| crystal | symmetry | system | method | remark | result |
|---|---|---|---|---|---|
| Ba6ZrS8 | Fm-3m | electrons | HSE06 with spin–orbit coupling | - | maximum S²σ/τ at 300 K 11 ×10¹⁰ W/(m K² s); maximum S²σ/τ at 600 K 28 ×10¹⁰ W/(m K² s); maximum S²σ/τ at 900 K 43 ×10¹⁰ W/(m K² s) |
| copper tungsten selenide | P-42m | conduction-band electrons | r²SCAN with spin–orbit coupling | The undoped crystal's own electrons and holes change the coefficient by 10 μV/K or more up to 10¹⁸ per cm³ at 900 K, and the second set's often at heavier doping and lower temperature too. Those values hang on the gap, and on giving electrons and holes the same relaxation time. r2SCAN usually makes a gap too narrow. HSE06 gives these bands a gap of 1.59 eV | maximum S²σ/τ at 300 K 8.3 ×10¹⁰ W/(m K² s); maximum S²σ/τ at 600 K 21 ×10¹⁰ W/(m K² s); maximum S²σ/τ at 900 K 32 ×10¹⁰ W/(m K² s) |
| Cu2GeO3 | Imm2 | electrons | r²SCAN with spin–orbit coupling | The undoped crystal's own electrons and holes change the coefficient by 10 μV/K or more up to 10¹⁹ per cm³ at 300 K, up to 10²⁰ at 600 K and up to 10²⁰ at 900 K, and the second set's often at heavier doping and lower temperature too. Those values hang on the gap, and on giving electrons and holes the same relaxation time. r2SCAN can close a real gap. HSE06 gives these bands a gap of 1.30 eV | maximum S²σ/τ at 300 K 1.9 ×10¹⁰ W/(m K² s); maximum S²σ/τ at 600 K 5.9 ×10¹⁰ W/(m K² s); maximum S²σ/τ at 900 K 11 ×10¹⁰ W/(m K² s) |
| C10H16Li4N2O10 | P-1 | conduction-band electrons | HSE06 with spin–orbit coupling | The electrons are so heavy that they may hop rather than move in bands, which the calculation assumes | maximum S²σ/τ at 300 K 7.1 ×10¹⁰ W/(m K² s); maximum S²σ/τ at 600 K 5.8 ×10¹⁰ W/(m K² s); maximum S²σ/τ at 900 K 5.1 ×10¹⁰ W/(m K² s) |
| cubic K2Sn2O3 | - | free holes | r²SCAN with spin–orbit coupling | - | maximum S²σ/τ at 300 K 2.0 ×10¹⁰ W/(m K² s); maximum S²σ/τ at 600 K 5.5 ×10¹⁰ W/(m K² s); maximum S²σ/τ at 900 K 9.9 ×10¹⁰ W/(m K² s) |
| K2Pb2Ge2O7 | P-3 | conduction-band electrons | HSE06 with spin–orbit coupling | - | maximum S²σ/τ at 300 K 6.9 ×10¹⁰ W/(m K² s); maximum S²σ/τ at 600 K 20 ×10¹⁰ W/(m K² s); maximum S²σ/τ at 900 K 36 ×10¹⁰ W/(m K² s) |
| RhBi2 | P-1 | conduction-band electrons | r²SCAN with spin–orbit coupling | The undoped crystal's own electrons and holes change the coefficient by 10 μV/K or more up to 10²⁰ per cm³ at 300 K, up to 10²¹ at 600 K and up to 10²¹ at 900 K, and the second set's often at heavier doping and lower temperature too. Those values, of which some even have their sign reversed, hang on the overlap, and on giving electrons and holes the same relaxation time. HSE06 gives these bands no gap | maximum S²σ/τ at 300 K 2.5 ×10¹⁰ W/(m K² s); maximum S²σ/τ at 600 K 4.6 ×10¹⁰ W/(m K² s); maximum S²σ/τ at 900 K 3.5 ×10¹⁰ W/(m K² s) |
| HgP2 | P63/mmc | free holes | r²SCAN with spin–orbit coupling | The undoped crystal's own electrons and holes change the coefficient by 10 μV/K or more up to 10¹⁹ per cm³ at 600 K and up to 10²⁰ at 900 K, and the second set's often at heavier doping and lower temperature too. Those values, of which some even have their sign reversed, hang on the gap, and on giving electrons and holes the same relaxation time. r2SCAN usually makes a gap too narrow. HSE06 gives these bands a gap of 0.27 eV | peak τ-scaled power factor σS²/τ at 300 K under the constraint abs(S) ≥ 100 μV K⁻¹ 60 ×10¹⁰ W/(m K² s) |
| K3AlO3 | C2/m | free holes | HSE06 with spin–orbit coupling | The holes are so heavy that they may hop rather than move in bands, which the calculation assumes | maximum S²σ/τ at 300 K 5.7 ×10¹⁰ W/(m K² s); maximum S²σ/τ at 600 K 5.6 ×10¹⁰ W/(m K² s); maximum S²σ/τ at 900 K 4.9 ×10¹⁰ W/(m K² s) |
| YBiTeO6 | P-31c | conduction-band electrons | HSE06 with spin–orbit coupling | - | maximum S²σ/τ at 300 K 14 ×10¹⁰ W/(m K² s); maximum S²σ/τ at 600 K 30 ×10¹⁰ W/(m K² s); maximum S²σ/τ at 900 K 36 ×10¹⁰ W/(m K² s) |
| ZnInON | Pmc21 | electrons | HSE06 with spin–orbit coupling | - | maximum S²σ/τ at 300 K 1.4 ×10¹⁰ W/(m K² s); maximum S²σ/τ at 600 K 4.0 ×10¹⁰ W/(m K² s); maximum S²σ/τ at 900 K 7.2 ×10¹⁰ W/(m K² s) |
| AgMg2GaS4 | I-42m | conduction-band electrons | HSE06 with spin–orbit coupling | - | maximum S²σ/τ at 300 K 2.0 ×10¹⁰ W/(m K² s); maximum S²σ/τ at 600 K 5.5 ×10¹⁰ W/(m K² s); maximum S²σ/τ at 900 K 9.7 ×10¹⁰ W/(m K² s) |
| MgHgCd2S4 | I-42m | conduction-band electrons | HSE06 with spin–orbit coupling | - | maximum S²σ/τ at 300 K 1.8 ×10¹⁰ W/(m K² s); maximum S²σ/τ at 600 K 4.9 ×10¹⁰ W/(m K² s); maximum S²σ/τ at 900 K 8.7 ×10¹⁰ W/(m K² s) |
| Y2ZnO4 | C2/m | conduction-band electrons | HSE06 with spin–orbit coupling | - | maximum S²σ/τ at 300 K 3.0 ×10¹⁰ W/(m K² s); maximum S²σ/τ at 600 K 8.2 ×10¹⁰ W/(m K² s); maximum S²σ/τ at 900 K 14 ×10¹⁰ W/(m K² s) |
| GaAlS3 | Cc | free holes | HSE06 with spin–orbit coupling | - | maximum S²σ/τ at 300 K 13 ×10¹⁰ W/(m K² s); maximum S²σ/τ at 600 K 26 ×10¹⁰ W/(m K² s); maximum S²σ/τ at 900 K 33 ×10¹⁰ W/(m K² s) |
| Sr4Hf3O10 | I4/mmm | free holes | HSE06 with spin–orbit coupling | - | maximum S²σ/τ at 300 K 13 ×10¹⁰ W/(m K² s); maximum S²σ/τ at 600 K 29 ×10¹⁰ W/(m K² s); maximum S²σ/τ at 900 K 39 ×10¹⁰ W/(m K² s) |